DFT results

r²SCAN predicts that YCo4Ga8 in I4/mmm, #139 has an E_form of -0.29 eV per atom.
r2SCAN + SOC gives SrCaCu2H6 in C2/c a valence-band spin splitting of 0.00 meV, a spin-splitting parameter α of the valence band of 0.00 eV Å, a SOC-induced conduction-band spin splitting of 0.00 meV and a spin-splitting coefficient α_CB of 0.00 eV Å.
r2SCAN+rVV10 gives Ba2MgZrS5 in Cmc2_1, #36 a linear pressure coefficient of E_g of -71.4 meV/GPa, a theoretical derivative of the band gap with respect to ln V of 3.35 eV, a theoretical volume deformation potential of the minimum direct band gap of 2.96 eV and a bulk modulus of elasticity of 46.9 GPa.
r2SCAN+rVV10 gives Ba3B2S6 in C2/c, #15 a stiffness coefficient c11 of 61.3 GPa, a stiffness coefficient c12 of 25.6 GPa, a stiffness coefficient c13 of 23.2 GPa, a stiffness coefficient c22 of 63.2 GPa, a stiffness coefficient c23 of 24.3 GPa and a stiffness coefficient c33 of 58.7 GPa.
r²SCAN gives Fe5Pt in Cmmm, #65 a normalized volume derivative of the magnetic moment, (V/M)(dM/dV) of 0.39 and a bulk modulus of elasticity of 197 GPa.
r2SCAN+U gives Sr2NbWO6 in Fm-3m, #225 a mean atomic volume of 13.2 Å^3/atom.
r2SCAN+U+rVV10 predicts that Cr2VI6 in C2/m, #12 has a main component V_zz of the EFG tensor at Cr of -7.00 ×10²¹ V/m², an asymmetry parameter η of the Cr EFG tensor of 0.02, a magnitude of the Cr quadrupole coupling constant of 25.4 MHz, a highest NQR transition frequency for Cr of 12.7 MHz, a main component V_zz of the EFG tensor at V of 2.65 ×10²¹ V/m² and an asymmetry parameter η of the V EFG tensor of 0.13.
r²SCAN gives Ba5Au5Zn2 in C2/m, #12 a resistivity × MFP, worst axis of 28.4 ×10⁻¹⁶ Ω m².
r2SCAN+rVV10 predicts that La5Bi4Se in Immm, #71 has a L* (CIELAB colour) of 67, a CIELAB a* (+ red, − green) of 0.00, a b* of -1 and a C* (CIELAB color) of 1.
r2SCAN+rVV10 gives Li2SeCl6 in R-3 an electron band mass of 3.80 mₑ.
r2SCAN+rVV10 gives HgBe2Br6 in C2/c an average net Bader charge per Hg atom of 0.74 e, an average net Bader charge per Be atom of 1.68 e and an average net Bader charge per Br atom of -0.68 e.
r²SCAN predicts that Sm2Pd2Cd in P4/mbm, #127 has a L* (CIELAB colour) of 75, a CIELAB a* (+ red, − green) of -1, a b* of 2 and a C* (CIELAB color) of 2.
r²SCAN gives Ir2Si in Fm-3m, #225 a partial DOS of Ir 5d states at E_F per eV and Ir atom of 0.93 and a partial DOS of Si 3p states at E_F per eV and Si atom of 0.22.
r²SCAN predicts that LaCuSn3 in Cmmm has a resistivity × MFP, worst axis of 49.9 ×10⁻¹⁶ Ω m².
r²SCAN gives YAu6In in Pmm2, #25 a DOS at E_F with SOC of 0.33 per eV per atom.
r²SCAN gives CuSbSe in Pnma a Cu 3d orbital occupancy per atom of 9.8, an occupied Cu 3d band center relative to the Fermi level of -2.69 eV, a Sb 5s orbital occupancy per atom of 1.7, an occupied Sb 5s band center relative to the Fermi level of -9.95 eV, a Sb 5p orbital occupancy per atom of 3.1 and an occupied Sb 5p band center relative to the Fermi level of -4.06 eV.